[r²SCAN] Sc4CsSe6 (Pmm2): volume = 28.3 Å^3/atom
[r²SCAN] LaPd3Ga8 (Pm-3m): volume = 18.8 Å^3/atom
[r²SCAN+rVV10] BaSc4OsIrIn (Cmcm), no spin: volume = 24.5 Å^3/atom
[r²SCAN] Zr3Si2As4 (Pnma): volume = 18.4 Å^3/atom